First-principles data

Compound, Case, Method, Remark, Result
a-InGaZnO4 model prepared by cooling at 270 K/ps, "Ga atom (bonded to 4 O at 1.81 to 1.89 Å), no defects, quench #8", r2SCAN with semicore states, such values missed their lab check; a learned potential made the glass, nuclear quadrupole coupling constant C_Q of ⁷¹Ga 16.0 MHz
non-crystalline In–Ga–Zn oxide with [In]:[Ga]:[Zn] = 1:4:1, "Ga atom (bonded to 4 O; 2.78 Å from the defect) at an O vacancy (charge 0; the missing O was bonded to 1 In and 1 Ga; nearest metals Ga at 1.6 Å, In at 1.7 Å, Ga at 2.8 Å, Zn at 3.0 Å and Ga at 3.7 Å)", DFT-r2SCAN, such values missed their lab check; a learned potential made the glass, nuclear quadrupole coupling constant C_Q of ⁷¹Ga -15.3 MHz; electric field gradient asymmetry parameter 0.82
a-Ga2O3, "Ga atom (bonded to 5 O; 2.33 Å from the defect) at interstitial H (charge -1; as a hydroxyl; nearest metals Ga at 2.3 Å, Ga at 2.5 Å, Ga at 2.6 Å, Ga at 2.9 Å and Ga at 3.2 Å)", LAK on r2SCAN geometries, "such values missed their lab check; a learned potential made the glass; metals trap two of the electrons, and in HSE06 such forms are almost never as stable as charge +1; includes a lasting rearrangement of the glass", nuclear quadrupole coupling constant C_Q of ⁷¹Ga 14.0 MHz
In-Ga-O in the amorphous phase (In:Ga at. ratio 1:1), "Ga atom (bonded to 5 O; 3.18 Å from the defect) at an O vacancy (charge +2; the missing O was bonded to 1 In and 2 Ga; nearest metals In at 2.1 Å, Ga at 2.2 Å, Ga at 2.3 Å, Ga at 2.7 Å and Ga at 3.2 Å)", LAK on r2SCAN geometries, such values missed their lab check; a learned potential made the glass; includes a lasting rearrangement of the glass, nuclear quadrupole coupling constant C_Q of ⁷¹Ga 25.9 MHz